We ran r²SCAN on cesium orthoborate (0001) (R-3c) and found that its semilocal ionization energy is 1.24 eV and its E_vac − E_CBM (semilocal DFT) is -0.63 eV.
We ran r2SCAN+rVV10 on Mo2Te6W (001) (Cmcm) (against: TiO2) and found that its semilocal ionization energy is 4.92 eV and its E_vac − E_CBM (semilocal DFT) is 4.00 eV.
When Ba2FP (0001) (R-3m) (atoms: as cut) is calculated with r2SCAN+rVV10, the semilocal ionization energy is 3.81 eV and the E_vac − E_CBM (semilocal DFT) is 2.54 eV.
When the (110) surface of Mg3CdTe4 (P-43m) (against: water) is calculated with r2SCAN+rVV10, the semilocal ionization energy is 6.01 eV and the E_vac − E_CBM (semilocal DFT) is 3.60 eV.